Simulation summary

a single Cu adatom on Cu(111) with Zr in a quarter of its top layer was studied in r2SCAN+rVV10 (remark: not checked against measurements; the added element's arrangement is assumed), where its lowest hopping diffusion barrier equals 0.728 eV and its surface exchange barrier equals 0.775 eV.